First-principles data

compound & system & method & remark & result \\
\hline
normal Si-Si bond in the near-interface region of SiO$_2$ on (001)-oriented Si (model 3) & 1.6 Å into the Si from interface 1, at a site bonded to 1 O + 3 Si & HISS & one site in one model; a metastable level in HSE06; the same calculation in HSE06 missed its lab check & thermodynamic charge-state transition energy (+2/+1) from the top of the silicon valence band 0.01 eV \\
•N=Si2 center near the interface of Si$_3$N$_4$ on Si(001) & Si side of interface 2, d = 0.1 Å & TASK & one site in one model; one charge is only metastable; the same calculation in HSE06 failed its lab check & thermodynamic charge-state transition energy (0/-1) from the top of the silicon valence band -0.05 eV \\
Si$_4$O$_5$N$_2$ layer on Si(001) & Si dangling bond (backed by three Si, a model of the Pb1 centre) with added SH near the interface, Si side of interface 2, d = 1.1 Å & HSE06 hybrid DFT & one site in one model; one charge is only metastable; a lower structure may be missing; this method missed its lab check & thermodynamic charge-state transition energy (+1/0) from the top of the silicon valence band -0.23 eV \\
interstitial O near the interfaces of HfO$_2$ on an interfacial SiO$_2$ layer on Si(001) & depth 0.6 Å in Si at interface 1 (top (001) Si face against SiO$_2$), bonded to 2 Si in charge state 0 and to 2 Si in charge state -2 & HISS & one site in one model; one charge is only metastable; not converged with the cell's size; the same calculation in HSE06 missed its lab check & thermodynamic charge-state transition energy (0/-1) from the top of the silicon valence band 4.92 eV; thermodynamic charge-state transition energy (0/-2) from the top of the silicon valence band 3.02 eV \\